First-principles data

[r2SCAN+rVV10] LaCl3(10-10) slab, top La atom (originally bonded to 8 Cl) carrying 2 NH3, 1.96 nm² cell (remark: a state may be metastable): net Bader charge on the La atom = 2.18 e, summed ligand Bader charge = 0.15 e, Δz of the La atom (positive outward) = 0.42 angstrom, shortest bond distance from the La atom to the surface = 2.94 angstrom, number of bonds anchoring the lanthanum atom to the surface that remain = 8
[r2SCAN+rVV10] arsenic(III) selenide [C2/m], La-on-As substitution (La_{As}), on the 4i site with 3 Se neighbours at a mean 2.47 Å: Bader charge on La for defect charge state q = 0 = 1.79 e
[r²SCAN] InAl7N8 [Cm], La-on-Al substitution (La_{Al}), an ordered alloy, on the 2a site with 4 N neighbours at a mean 1.91 Å: Bader charge on La for defect charge state q = +1 = 1.84 e, Bader charge on La for defect charge state q = 0 = 1.81 e
[r2SCAN+rVV10] LaF3(0001) slab, top La atom (originally bonded to 9 F) carrying 1 NH3, 1.33 nm² cell: net Bader charge on the La atom = 2.38 e, summed ligand Bader charge = 0.07 e, Δz of the La atom (positive outward) = 0.06 angstrom, shortest bond distance from the La atom to the surface = 2.41 angstrom, number of bonds anchoring the lanthanum atom to the surface that remain = 9
[r²SCAN] beta-trisilicon tetranitride, La-on-Si substitution (La_{Si}) (remark: this charge state isn't settled): Bader charge on La for defect charge state q = +2 = 1.98 e, Bader charge on La for defect charge state q = +1 = 1.96 e, Bader charge on La for defect charge state q = -2 = 1.57 e
[r²SCAN] wurtzite zinc(II) oxide, La-on-Zn substitution (La_{Zn}): Bader charge on La for defect charge state q = +1 = 2.05 e
[r²SCAN] rutile SnO2 [P42/mnm], La on Sn's site: Bader charge on La for defect charge state q = -1 = 2.17 e
[r²SCAN] diamond-cubic germanium, substitutional La dopant (La_{Ge}): Bader charge on La for defect charge state q = +1 = 1.48 e, Bader charge on La for defect charge state q = 0 = 1.49 e, Bader charge on La for defect charge state q = -1 = 1.49 e
[r²SCAN] ferroelectric orthorhombic zirconium oxide, La-on-Zr substitution (La_{Zr}): Bader charge on La for defect charge state q = +1 = 2.17 e, Bader charge on La for defect charge state q = -1 = 2.14 e
[r²SCAN] monoclinic hafnium dioxide [P2_1/c], La-on-Hf substitution (La_{Hf}): Bader charge on La for defect charge state q = +1 = 2.14 e, Bader charge on La for defect charge state q = -1 = 2.13 e
[r²SCAN] YAG (yttrium aluminum garnet), La-on-Al substitution (La_{Al}), on the 16a site with 6 O neighbours at a mean 1.92 Å (remark: this charge state isn't settled; may be far off, from a poor partition): Bader charge on La for defect charge state q = -1 = 2.02 e
[r²SCAN] GeSi3 [P-4m2], La-on-Si substitution (La_{Si}), an ordered alloy, on the 2g site with 2 Si + 2 Ge neighbours at a mean 2.38 Å (remark: may be far off, from a poor partition): Bader charge on La for defect charge state q = +1 = 1.45 e, Bader charge on La for defect charge state q = 0 = 1.48 e, Bader charge on La for defect charge state q = -1 = 1.47 e
[r2SCAN+rVV10] bare hexagonal La2O3(0001), top La atom (originally bonded to 6 O) carrying 1 OCH3 (the surface has 1 H on its O atoms), 1.20 nm² cell: net Bader charge on the La atom = 2.12 e, summed ligand Bader charge = -0.76 e, Δz of the La atom (positive outward) = 0.07 angstrom, shortest bond distance from the La atom to the surface = 2.30 angstrom, number of bonds anchoring the lanthanum atom to the surface that remain = 6
[r²SCAN] HfZrO4 [P21], La on Zr's site, an ordered alloy: Bader charge on La for defect charge state q = +1 = 2.13 e, Bader charge on La for defect charge state q = -1 = 2.14 e
[r2SCAN+rVV10] BiSbTe3 [P2/m], La-on-Bi substitution (La_{Bi}), an ordered alloy: Bader charge on La for defect charge state q = 0 = 1.70 e